DFT (PBEsol) predicts that interstitial He in zinc-blende AlAs (space group F-43m) (in the lowest form on its migration path) (remark: not checked against measurements) has an Ω_rel at q = 0 of 3.7 Å³.
r2SCAN+rVV10 gives initially bare α-Al2O3(1-102), after replacing 0.8 O per nm² by S (1.22 nm² cell) a VBM of the upper half of the slab vs. vacuum of -5.92 eV and a lowest empty level of the top half of the slab, measured from vacuum of -1.94 eV.
r2SCAN+rVV10 gives the band of the O-H stretch of hydrogen-bonded OH bonded to three In (one mode per cell) at the reacting site after the step O-H* + HfCl4 → O-HfCl3* + HCl on hydroxylated bixbyite In2O3(111), with 3.4 bridging OH per nm² (1.8 nm² cell) (remark: not checked against measurements; the product may have lower forms) an integrated IR absorption intensity per cell, polarised along the surface normal of 140 km/mol.
r2SCAN meta-GGA predicts that an O atom (bonded to 2 In and 1 Ga; to 2 In and 2 Ga without the defect; 3.10 Å from the defect) at an O vacancy holding one H (charge -1; as H on metal; the missing O was bonded to 2 In, 1 Ga and 1 Zn; nearest metals Ga at 1.6 Å, In at 2.1 Å, In at 2.2 Å, Zn at 2.9 Å and Zn at 3.0 Å) in amorphous In-Ga-Zn-O (In:Ga:Zn = 3:2:1) (remark: not checked against measurements; a learned potential made the glass; it may ionize in a larger cell; metals trap two of the electrons, and in HSE06 such forms are almost never as stable as charge +1; without the cell's charged background, about 0.2 eV higher per unit of positive charge; with the core hole its sign may differ) has an O 1s binding energy shift without final-state effects, relative to the O average in the defect-free film of -0.30 eV and an initial-state O 1s core-level binding energy shift relative to the same atom in the defect-free structure of -0.44 eV.
r2SCAN meta-GGA predicts that an oxygen vacancy (V_O) in the vicinity of the β-Ga2O3(-201)/amorphous SiO2 interface (3.0 Å into the β-Ga2O3 from interface 2, at a site bonded to 4 Ga) (remark: one site in one model; the same calculation in HSE06 missed its lab check) has a spacing of the (q/q−1) and (q+1/q) charge transition levels, U_eff = ε(q/q−1) − ε(q+1/q), at q = 0 of 1.56 eV.
optB88-vdW//rev-vdW-DF2 gives CH3 on Ru(0001) in the presence of preadsorbed Cp (1.9 × 10¹⁴ cm⁻²) (1.59 nm² cell) (remark: the same calculation in rev-vdW-DF2 missed its lab check on clean surfaces; the clean surface's cell may differ in width) an adsorption energy relative to that on the clean surface (positive = destabilized) of 0.15 eV.
r2SCAN meta-GGA gives the MnP-type NiSi (111) twin boundary with Ru in place of Ni (0.88 solute atoms per nm²) (remark: not checked against measurements) a segregation energy at the most favourable site relative to the corresponding bulk NiSi site, negative if bound of -0.33 eV.
r2SCAN+rVV10//rev-vdW-DF2 gives SiH2Cl2(ads) → SiH2Cl(ads) + Cl(ads) over Si-precovered (14.4 per nm²) Ru/Si-terminated RuSi(110) of the CsCl type (0.97 nm² cell) (remark: the same calculation in rev-vdW-DF2 missed its lab check on clean surfaces' barriers; it binds differently on the clean surface) a change in transition-state energy from the clean surface, with both energies relative to the gas of 1.50 eV.
r2SCAN ΔSCF on r2SCAN+rVV10 geometries gives a C atom (bonded to O and Co; one of 5 alike) of intact adsorbed dicobalt hexacarbonyl tert-butylacetylene on bare monoclinic HfO2(-111) (coverage 0.76 per nm²) (remark: not checked against measurements; at best metastable, as a reacted form is lower) an initial-state part of the C 1s shift (relative to C bonded to O and Co in gaseous CCTBA, a mean over 6 such atoms) of -0.04 eV.
PBEsol + Landauer transport predicts that Co at the Σ7 (321)[-111] symmetric tilt grain boundary in fcc Cu (substituting for Cu, 1.05 solute atoms per nm²) (remark: the same calculation in r2SCAN missed its lab check on pure metals' clean boundaries; the solute hardly binds there; the solute's site lies off the boundary plane; the functionals differ widely on the added resistance; what a magnetic solute adds depends strongly on the functional; may not be converged) has a segregation-induced change in GB specific resistance of 0.102 fΩ m², a resistance-area product of 0.258 fΩ m², a mean electron reflection probability of 22.8 % and an area-normalized Landauer conductance of 0.8845 ×10¹⁵ S/m².
HSE06 hybrid DFT predicts that a copper interstitial adjacent to silicon-site tin in alpha-quartz SiO2 (space group P3221) (charge +2, spin 1/2, about C1 symmetry, nucleus: O with 1 Si at 1.67 Å, 1 Sn at 1.97 Å and 1 Cu at 2.09 Å, 2.09 Å from the atom with the most spin) has a ¹⁷O A_iso of -34.5 MHz, an anisotropic ¹⁷O hyperfine coupling constant b (A∥ = a + 2b) of -8.45 MHz, a quadrupolar coupling constant χ of oxygen-17 of 5.52 MHz, a quadrupolar asymmetry parameter ηQ of 0.66, an integrated spin magnetization in the atom's Voronoi volume of 0.044 electrons and a Ns↑ − Ns↓ in the atom's PAW sphere of 0.004 electrons.
HSE06 on r2SCAN geometries predicts that the recoil ejection of Mo from the surface of 1L MoS2 with 1.4 F_S substitutions per nm² (kick along the outward normal to the Mo atom, which has 5 Mo-S and 1 Mo-F bonds to the surface and lies 1.58 Å below the highest atom, 1.40 nm² cell at 0 K) (remark: not checked against measurements) has an energy required to fully detach neutral Mo without re-optimisation of any atomic positions of 11.68 eV.
r2SCAN+rVV10 predicts that the etch step (*Ge)2GeCl2 → the surface without it + GeCl2(g) (GeCl2 leaving; once the site has reacted with 1 HCl) on Si0.5Ge0.5(100)-(2×1), with one Cl on each dimer atom (at the Ge that starts bonded to Cl at 2.17, Cl at 2.18, Ge at 2.45 and Ge at 2.46 Å, whose 2.45 Å bond breaks, whose 2.46 Å bond breaks, 1.22 nm² cell) (remark: this method missed its lab check on barriers; includes the strain of a crowded layer; one random arrangement of the alloy) has an activation energy Ea of 1.54 eV, a back-reaction barrier from an intermediate of 0.68 eV and a maximum energy increase from any state to any later state along the reaction path, counting desorption of 1.83 eV.
optB88-vdW//rev-vdW-DF2 gives the reaction Co(CH2CHCH2)(CO)3* → Co(CH2CHCH)(CO)3* + H* on Si-terminated CoSi2(111) precovered with 8.1 H per nm² (1.49 nm² cell) (remark: the same calculation in rev-vdW-DF2 missed its lab check on clean surfaces' barriers; the layer has a lower arrangement that the search missed; the barrier may be far too high, as the path may not begin at the reactant's lowest pose; any barrier to entering the layer is left out) an energy of the activated complex relative to the reactant in the gas phase of -0.39 eV.
harmonic transition-state theory on RPBE//rev-vdW-DF2 predicts that the elementary step SiCl4* → SiCl3* + Cl* on the Si termination of tetragonal WSi2(112) at 7.2 nm⁻² N precoverage (1.24 nm² cell) (remark: the surface itself rearranges; the barrier may be too high, as the path starts above the reactants' lowest state; the saddle has no imaginary mode on a rigid slab; the layer rearranges into a higher form than its reference, and a lower one may exist) has a log10 of the reverse rate constant in s⁻¹ at 300 °C, per site at unit coverages of -12.4.
binary-encounter-Bethe (BEB) theory on G0W0 levels//ωB97X-D3(BJ) gives gaseous Ru(PhEt)(C4H6) (name: (butadiene)(ethylbenzene)ruthenium) (remark: not checked against measurements) a σ_ion (total, electron impact, 8 eV) of 0.518 Å², a σ_ion (total, electron impact, 10 eV) of 2.30 Å², a σ_ion (total, electron impact, 12 eV) of 4.52 Å², a σ_ion (total, electron impact, 15 eV) of 9.13 Å², a σ_ion (total, electron impact, 20 eV) of 17.5 Å² and a σ_ion (total, electron impact, 30 eV) of 29.2 Å².